Computed values

Task: estimate the r2SCAN result for an O atom (bonded to 1 In and 2 Ga; 2.42 Å from the defect) at interstitial H (charge -1; as H on metal; nearest metals Zn at 1.7 Å, Ga at 2.0 Å, In at 2.2 Å, In at 2.3 Å and Zn at 2.9 Å) in amorphous In-Ga-Zn oxide (In:Ga:Zn = 2:3:1) (remark: such values missed their lab check; a learned potential made the glass; usually not the lowest form at this charge).
Answer: oxygen-17 quadrupolar coupling C_Q 4.60 MHz and electric-field-gradient (EFG) asymmetry η 0.22

Task: estimate the optB88-vdW//rev-vdW-DF2 result for the surface reaction H2O2(ads) → 2 OH(ads) on Ir(111) with 1.9 preadsorbed Cp ligands per nm² (slab cell with a surface area of 1.61 nm²) (remark: the same calculation in rev-vdW-DF2 missed its lab check on clean surfaces' barriers; the layer has a lower arrangement that the search missed; any barrier to entering the layer is left out).
Answer: ETS relative to the gas-phase reactant -0.69 eV

Q: What does RPBE//r²SCAN+rVV10 give for the removal of one surface atom as SiO(g) on originally adsorbate-free NiSi(010) (space group setting Pnma, shortest cell edge b) after an uptake of 28.3 O atoms/nm² (1.13 nm² slab cell) (remark: not checked against measurements; a rebuilt layer, which a real surface needn't reach; an upper bound; r2SCAN+rVV10's magnetism here may be an artefact; the starting surface has a lower form)?
A: The removal energy at the easiest site found, with any ligands taken from the surface is 5.07 eV.

Q: What does transition-state theory with Eckart tunneling on PBE0-D3(BJ)//ωB97X-D3(BJ) give for the gas-phase reaction MoH2Cp2 + Si(NH2)(OSiH3)3 → MoH(NHSi(OSiH3)3)Cp2 + H2 (second reactant: a molecular model of an amino group on oxide; surface modeled: silicon oxynitride) (remark: not checked against measurements)?
A: The log10(k∞/cm³ molecule⁻¹ s⁻¹) at 100 °C is -47.8, the log10(k∞/cm³ molecule⁻¹ s⁻¹) at 200 °C is -41.4, the log10(k∞/cm³ molecule⁻¹ s⁻¹) at 300 °C is -37.2 and the log10(k∞/cm³ molecule⁻¹ s⁻¹) at 400 °C is -34.2.

Task: estimate the r²SCAN+rVV10 result for (methylcyclopentadienyl)trimethylplatinum on pristine ruthenium (0001) (molecular adsorbate, areal density 0.99 nm⁻²) (remark: partly dissociated, with a bond stretched by over 18%; at best metastable, as a reacted form is lower in r2SCAN+rVV10).
Answer: deformation energy of the substrate 0.15 eV, distortion energy of the adsorbate, E_dist,ads 5.59 eV and interaction energy of the deformed adsorbate and surface -8.36 eV

Task: estimate the r²SCAN+rVV10 result for the reaction O-SiI3* + NH3 → O-SiI2(NH2)* + HI (co-reactant's ligand exchange; following O-H* + SiI4 → O-SiI3* + HI; the grafted Si is bonded to one O of the surface) on α-cristobalite SiO2(101) with 4.9 single silanols per nm² (1.63 nm² cell).
Answer: length of the new silicon–nitrogen bond in the reaction product 1.71 Å and length of the new hydrogen–oxygen bond in the reaction product 0.98 Å

Task: estimate the r2SCAN result for cleavage on the (10-10) plane of ZrB2 (P6/mmm, no. 191) (AlB2-type lattice, fracture surfaces ending in B and Zr respectively, their top layers 0.91 Å apart in the bulk).
Answer: surface broken bond density Db 62.2 per nm² and longitudinal elastic constant normal to the plane 575 GPa

Task: estimate the LDA on r²SCAN+rVV10 geometries result for a slab model of the antipolar orthorhombic Pbca ZrO2 (001) surface (free-standing, 6 cation layers) (indexed on a 10.1 × 5.3 × 5.1 Å cell, bare, doped with 1 Al for Zr and 1 interstitial H per 53 Å² cell, dopants in the middle layers) (remark: not checked against measurements; includes a lasting rearrangement of the host; includes a rearrangement of a face).
Answer: E_sol (from α-Al2O3 and H2O, releasing m-ZrO2) 0.908 eV per Al and absolute change on doping in the vacuum-level difference between the two faces 0.98 eV

Task: estimate the result of a mean-field microkinetic model on r²SCAN+rVV10//rev-vdW-DF2 (worse than guessing on published processes) for thermal ALD of Ni2Si on Ni-terminated δ-Ni2Si(100) (b < a < c setting) using Ni(PF3)4 followed by Si3H8 (doses: 10 Pa for 2 s then 100 Pa for 10 s, with 5 s purges) (remark: this model missed its lab check; growth from the precursor alone may be false; saturation is unsure, as dense layers rebuild the surface; unlimited, CVD-like growth from an endless supply of gas, off the film's composition).
Answer: net growth per cycle (GPC) of Ni at 100 °C 1.1 atoms/nm² and net growth per cycle (GPC) of Si at 100 °C 2.1 atoms/nm²

Q: What does rev-vdW-DF2 with spin-orbit coupling give for a bilayer of MoSiGeN4 (N-Ge-N-Mo-N-Si-N from the bottom) on MoSi2N4 in AbBcBbA CaAbAaC stacking (stacking listed bottom to top, anions in uppercase, layers strained to a common in-plane lattice constant) (remark: not checked against measurements)?
A: The calculated bandgap is 1.06 eV.

Task: estimate the ωB97X-D3(BJ) result for gaseous SeMePh (name: methyl(phenyl)selenium).
Answer: vibrational zero-point energy 3.530 eV

Task: estimate the harmonic transition-state theory on rev-vdW-DF2 result for the dissociation of adsorbed SiH3Cl into adsorbed SiH2Cl and adsorbed H on the Si-terminated (011) surface of PtSi (b < a < c setting) precovered with 17.7 Pt per nm² (slab cell with a surface area of 1.58 nm²) (remark: this method missed its lab check on clean surfaces' barriers; an adsorbed state may be short-lived; the path may rise further; only an estimate, as no saddle converged; further bonds break past the saddle).
Answer: common logarithm of the rate constant of the back reaction in s⁻¹ per site, at 300 °C and unit coverages 2.1

Q: What does r²SCAN-D4/SMD//B3LYP-D4 give for the aqueous cleavage of the Ga-O bond of Ga(OH)2(H2O)-OGa(OH)2(H2O) (a cluster model of Ga2O3) by F⁻ (3 further explicit waters, etchant at 1 mol/L, a path on which the metal first binds the new group) (remark: this method missed its lab check; the metal has fewer neighbors than in many solids, so may react far more easily than its film; the metal may hold too few waters; ωB97M-V's barriers on metals are below measured ones; forms with a further bridge, which can be much lower, were left out)?
A: The ΔG‡(25 °C, largest rise from reactants or any earlier minimum) is 22.1 kJ mol⁻¹ and the log10 of the Eyring rate constant per bond (s⁻¹) at 25 °C and 1 M etchant is 8.9.

Q: What does HSE06 (relaxed in HSE06) give for an O vacancy in amorphous SnO2 (mean over sites) (remark: a learned potential made the glass; probably too shallow; leaves out levels buried in the valence band, so may be too shallow; some of its traps are shallow in r2SCAN, and may ionise in a larger cell)?
A: The occupied Kohn–Sham defect level relative to the CBM, q = 0 is -1.11 eV.

Q: What does harmonic transition-state theory on r²SCAN+rVV10//rev-vdW-DF2 give for the reaction HCl* → Cl* + H* on Si-terminated IrSi(011) (axes b < a < c) precovered with 10.2 P per nm² (slab cell with a surface area of 1.57 nm²) (remark: the same calculation in rev-vdW-DF2 missed its lab check on clean surfaces' barriers; the surface itself rearranges; the layer rearranges into a higher form than its reference, and a lower one may exist; an adsorbed state may be short-lived)?
A: The common logarithm of the rate constant of the back reaction in s⁻¹ per site, at 300 °C and unit coverages is 6.7.

Q: What does r2SCAN give for the Cu-Cl pair (Cu on Mo's site and Cl on Mo's site) in Mo (Im-3m, no. 229) (108-site cell, d_pair = 4.12 Å, site-to-site distance 4.46 Å, 3 host neighbors in common)?
A: The relaxation volume difference ΔΩ_rel (pair minus sum of isolated defects) is 0.2 Å3, the largest shift in position of any host atom is 0.09 Å, the q_Bader(Cu) is -0.38 e, the shortest Cu-Mo interatomic distance is 2.75 Å, the off-center displacement of Cu is 0.01 Å and the q_Bader(Cl) is -0.79 e.

Q: What does r2SCAN give for a Ga atom (bonded to 5 O; 2.53 Å from the defect) at an O vacancy (charge 0; the missing O was bonded to 1 In and 2 Ga; nearest metals In at 1.4 Å, Ga at 1.5 Å, Ga at 2.5 Å, In at 3.4 Å and Ga at 3.6 Å) in In-Ga-O in the amorphous phase (In:Ga at. ratio 1:5) (remark: not checked against measurements; a learned potential made the glass; with the core hole its sign may differ)?
A: The initial-state Ga 1s core-level binding energy shift relative to the Ga average in the defect-free film is 0.48 eV and the initial-state contribution to the Ga 1s binding energy shift, referenced to the same atom with no defect present is 0.31 eV.

Q: What does ωB97M-V/C-PCM//B3LYP-D4 with no outer waters and a literature proton hydration energy give for the aqueous equilibrium [Pb(C2HO4)(H2O)2]⁺ ⇌ [Pb(C2O4)(H2O)2] + H⁺ (ligand, in any protonation state: oxalate) (remark: the same calculation in ωB97M-V/SMD missed its lab check)?
A: The −log Ka at 25 °C is -4.0.

Task: estimate the r²SCAN+rVV10 result for cation-deficient wurtzite Zn0.67Mg0.33O with 4.17% of cation sites vacant to compensate Hf on 4.17% of cation sites (zero stress, single Zn28Mg16Hf2O48 SQS, homogeneous polarization switching via the nonpolar h-BN-like phase).
Answer: mean anion displacement between the two polarization states, relative to the cations 0.954 Å and effective charge per anion over the polarization reversal path -1.99 e

Task: estimate the r2SCAN result for NbN (Fm-3m, no. 225) ([100] tensile test at a constant confining pressure of 8 GPa, other stresses relaxed, stress and strain measured from the hydrostatically compressed state) (remark: in r2SCAN the structure is unstable, or nearly so, even before it's strained).
Answer: true tensile stress σ at ε = 1% 6.79 GPa, true tensile stress σ at ε = 2.5% 15.1 GPa, true tensile stress σ at ε = 5% 25.3 GPa, true tensile stress σ at ε = 7.5% 31.0 GPa, true tensile stress σ at ε = 10% 34.7 GPa and true tensile stress σ at ε = 12.5% 36.0 GPa

Task: estimate the r²SCAN+rVV10//rev-vdW-DF2 result for the NiSi2(111) surface reaction Si3H8* → SiH3SiH2SiH2* + H* (Si-terminated slab, 15.6 at./nm² of preadsorbed Si) (slab cell with a surface area of 1.15 nm²) (remark: the same calculation in rev-vdW-DF2 missed its lab check on clean surfaces' barriers).
Answer: activation barrier relative to the adsorbed reactant 0.77 eV, ETS relative to the gas-phase reactant 0.32 eV and ΔΔE_TS (covered − clean, each vs. gas phase) 0.13 eV

Q: What does RPBE on rescaled r²SCAN geometries give for an extra C atom in amorphous MoN (in one cell, at the most stable site, with nearby atoms Mo 2.02, Mo 2.07, Mo 2.07, Mo 2.12, Mo 2.16 Å away, without zero-point energy) (remark: not checked against measurements; a most stable site has a host atom moved to another place, and a lower one may have been missed; a learned potential made the glass)?
A: The E_sol per atom at the most stable site, diamond reference is 0.11 eV.

Task: estimate the PBEsol on HSE06 geometries result for an O vacancy with added N (charge +4; spin moment 1 μB; 3.4 Å into the amorphous InGaZnO4 from the interface; nearest its centre are N at 0.0 Å, O at 1.3 Å and O at 1.3 Å) in a stack of a-Al2O3-coated a-InGaZnO4 (remark: atoms' shifts narrowly missed their lab check; one small model of the interface; includes a wider rearrangement of the stack; an unsure alignment; atoms move off their sites; the defect has rebonded away from its first site).
Answer: defect-induced O 1s BE shift in the initial-state approximation (one atom, 3.6 Å from the defect center) 0.55 eV, defect-induced In 3d XPS binding energy shift in the initial-state approximation for the one atom of the lower-valued of 2 types located 3.7 Å from the center of the defect 0.52 eV, initial-state In 3d BE shift due to the defect for the atom with the higher of 2 distinct values 3.7 Å from its center 0.84 eV and defect-induced O 1s BE shift in the initial-state approximation (one atom, 3.7 Å from the defect center) 1.18 eV

Q: What does HSE06 give for an As-for-Se substitution in α-GeSe (Pnma, no. 62) (Δμi = 0 for all elements, relative to the elemental phases) (remark: not checked against measurements)?
A: The formation energy at the VBM for charge state +1 is 1.46 eV.

Q: What does TASK on r²SCAN+rVV10 geometries give for 2H-MoTe2 (P63/mmc) doped on the Mo site to Re/(Re + Mo) = 12.5% (1.6×10²¹ cm⁻³) (bulk layered crystal, periodic neutral dopants, undoped r2SCAN+rVV10 lattice, site symmetry mm2, no SOC) (remark: not checked against measurements; another form is close in energy, and other methods may prefer it)?
A: The mag. moment/dopant is 0.99 μ_B, the spin magnetic moment at the Re site is 0.54 μ_B and the magnetic moment on the ligands of Re is -0.12 μ_B.

Q: What does r2SCAN give for an O atom (bonded to 3 In and 1 Ga; 3.59 Å from the defect) at interstitial H (charge +1; as a hydroxyl; nearest metals In at 2.5 Å, In at 2.6 Å, In at 2.8 Å, Ga at 2.9 Å and In at 3.0 Å) in In-Ga-O in the amorphous phase (In:Ga at. ratio 2:1) (remark: not checked against measurements; a learned potential made the glass; includes a lasting rearrangement of the glass; without the cell's charged background, about 0.2 eV higher per unit of positive charge; with the core hole its sign may differ)?
A: The initial-state O 1s core-level binding energy shift relative to the O average in the defect-free film is 0.21 eV and the initial-state contribution to the O 1s binding energy shift, referenced to the same atom with no defect present is -0.13 eV.

Task: estimate the r2SCAN result for polar orthorhombic (Pca21) ZrO2 with La on 6.25% of the cation sites and compensating vacancies on 1.56% of the O sites ((111) film at +1% biaxial strain, one quasi-random Zr30La2O63 cell, uniform polarization reversal with oxygen crossing the cation planes, through Pbcm) (remark: the same calculation in r2SCAN+rVV10 missed its lab check; real films switch at far lower fields).
Answer: homogeneous-switching coercive field from the path's steepest slope, forward 15.8 MV/cm and intrinsic Ec from the steepest slope of the path (backward) 14.8 MV/cm

Task: estimate the LDA + Kubo-Greenwood on PBEsol geometries result for randomly placed Cl atoms on Al sites in Al3Sc (Pm-3m, no. 221) (16% of Al sites, equivalent to 12.0 per 100 total lattice sites, no thermal vibrations, isotropic average) (remark: many defects may have changed form on relaxing).
Answer: ρ_res 149 uOhm cm and residual resistivity per unit defect concentration 12 μΩ cm per % of sites

Task: estimate the collision-limit rate theory on ωB97M-V//ωB97X-D3(BJ) result for the gas-phase protolysis Hf(NH2)2I2 + NH3 → Hf(NH2)3I + HI (remark: this method missed its lab check on rates; no saddle was found, and the real rate may be far lower; a second search found a slower path, over a saddle).
Answer: common logarithm of an upper bound on the second-order rate coefficient in cm³ molecule⁻¹ s⁻¹ at 100 °C in the infinite-pressure limit -20.0, common logarithm of an upper bound on the second-order rate coefficient in cm³ molecule⁻¹ s⁻¹ at 200 °C in the infinite-pressure limit -17.7, common logarithm of an upper bound on the second-order rate coefficient in cm³ molecule⁻¹ s⁻¹ at 300 °C in the infinite-pressure limit -16.1 and common logarithm of an upper bound on the second-order rate coefficient in cm³ molecule⁻¹ s⁻¹ at 400 °C in the infinite-pressure limit -15.0

Task: estimate the r²SCAN+rVV10 on rescaled r²SCAN geometries result for Br trapped at a vacancy of Al in TiAlN2 (I41/amd, no. 141) (Br next to 6 N, 3 Ti and 1 Al, with one Ti shifted from its own site onto an Al site) (remark: not checked against measurements; the small cell strains the interstitial, raising its energy; the lone vacancy reconstructs, with one Ti atom moved from its own site to a site of Al).
Answer: binding energy Eb between the vacancy and the Br interstitial (zero-point vibrations omitted, positive if binding is favourable) 2.28 eV and trapping energy of interstitial bromine at the vacancy (positive if trapping is favourable, including r2SCAN zero-point energy) 2.28 eV

Q: What does r2SCAN give for a Ge-for-Ta substitution in Ta2N (P-31m, no. 162) (chemical-potential range limited by precipitation of the pure elements or by vacancies forming spontaneously, without other compounds as competing phases) (remark: not checked against measurements)?
A: The heat of solution of bulk germanium at the Ta-rich limit is 3.50 eV and the heat of solution of bulk germanium at the N-rich limit is 1.96 eV.

Q: What does r2SCAN give for a Cr-for-Ti substitution in RuTi (Pm-3m, no. 221)?
A: The q_Bader(Cr) is 0.76 e, the Cr site moment, m(Cr) is 2.42 μ_B, the defect relaxation volume is -2.0 Å3, the shortest Cr-Ru interatomic distance is 2.66 Å and the shortest Cr-Ti interatomic distance is 3.03 Å.